Simulation summary

orthorhombic CoCs2SiO4 (space group No. 36)
functional: derived from displacements and Berry phases for the dielectric response (r2SCAN+U)
mean polar phonon frequency: 107 cm-1

cubic NiMg3O4 (space group No. 221)
functional: derived from displacements and Berry phases for the dielectric response (r2SCAN+U)
mean polar phonon frequency: 403 cm-1

NaGdTi2O6 (space group Pmn21)
functional: derived from displacements and Berry phases for the dielectric response (r2SCAN+U)
mean polar phonon frequency: 160 cm-1

monoclinic V3Sr2O9 (space group No. 9)
functional: derived from displacements and Berry phases for the dielectric response (r2SCAN+U)
mean polar phonon frequency: 131 cm-1

monoclinic V4CrFe3O16 (space group No. 5)
functional: derived from displacements and Berry phases for the dielectric response (r2SCAN+U)
mean polar phonon frequency: 266 cm-1

Sr2CoGe2O7 (space group P-421m)
functional: derived from displacements and Berry phases for the dielectric response (r2SCAN+U)
mean polar phonon frequency: 152 cm-1

monoclinic NiMgP2O7 (space group No. 5)
functional: derived from displacements and Berry phases for the dielectric response (r2SCAN+U)
mean polar phonon frequency: 203 cm-1

triclinic Ti4Fe6O15 (space group No. 2)
functional: derived from displacements and Berry phases for the dielectric response (r2SCAN+U)
mean polar phonon frequency: 263 cm-1

monoclinic FeLaCaSbO6 (space group No. 4)
functional: derived from displacements and Berry phases for the dielectric response (r2SCAN+U)
mean polar phonon frequency: 187 cm-1

tetragonal Cr2Y2O7 (space group No. 88)
functional: derived from displacements and Berry phases for the dielectric response (r2SCAN+U)
mean polar phonon frequency: 85 cm-1

trirutile-type Ta2NiO6
functional: derived from displacements and Berry phases for the dielectric response (r2SCAN+U)
mean polar phonon frequency: 256 cm-1

Bi2FeGaO6 (space group P1)
functional: derived from displacements and Berry phases for the dielectric response (r2SCAN+U)
mean polar phonon frequency: 84 cm-1

monoclinic NiCu2SiO5 (space group No. 12)
functional: derived from displacements and Berry phases for the dielectric response (r2SCAN+U)
mean polar phonon frequency: 216 cm-1

monoclinic FeCaSi2O6 (space group No. 15)
functional: derived from displacements and Berry phases for the dielectric response (r2SCAN+U)
mean polar phonon frequency: 199 cm-1

orthorhombic MnY3O7 (space group No. 20)
functional: derived from displacements and Berry phases for the dielectric response (r2SCAN)
mean polar phonon frequency: 225 cm-1

tetragonal MoGaO4 (space group No. 109)
functional: derived from displacements and Berry phases for the dielectric response (r2SCAN+U)
mean polar phonon frequency: 237 cm-1

monoclinic SnMnLi2O4 (space group No. 7)
functional: derived from displacements and Berry phases for the dielectric response (r2SCAN)
mean polar phonon frequency: 340 cm-1

rhombohedral TaFeMn2O6 (space group No. 146)
functional: derived from displacements and Berry phases for the dielectric response (r2SCAN+U)
mean polar phonon frequency: 259 cm-1

SrGd2O4 (space group Pnma)
functional: derived from displacements and Berry phases for the dielectric response (r2SCAN)
mean polar phonon frequency: 115 cm-1

orthorhombic AlGd3O6 (space group No. 36)
functional: derived from displacements and Berry phases for the dielectric response (r2SCAN)
mean polar phonon frequency: 225 cm-1

GdTiSbO6 (space group P312)
functional: derived from displacements and Berry phases for the dielectric response (r2SCAN+U)
mean polar phonon frequency: 177 cm-1

triclinic Fe15O16 (space group No. 1)
functional: derived from displacements and Berry phases for the dielectric response (r2SCAN+U)
mean polar phonon frequency: 221 cm-1

tetragonal V2Ni2PbO8 (space group No. 110)
functional: derived from displacements and Berry phases for the dielectric response (r2SCAN+U)
mean polar phonon frequency: 100 cm-1

triclinic FeMgCa3NaSi4O14 (space group No. 1)
functional: derived from displacements and Berry phases for the dielectric response (r2SCAN+U)
mean polar phonon frequency: 110 cm-1

triclinic Fe5Bi4LaO15 (space group No. 1)
functional: derived from displacements and Berry phases for the dielectric response (r2SCAN+U)
mean polar phonon frequency: 107 cm-1

triclinic MoVCrO7 (space group No. 2)
functional: derived from displacements and Berry phases for the dielectric response (r2SCAN+U)
mean polar phonon frequency: 287 cm-1

Cr3MoO6 (space group R3)
functional: derived from displacements and Berry phases for the dielectric response (r2SCAN+U)
mean polar phonon frequency: 503 cm-1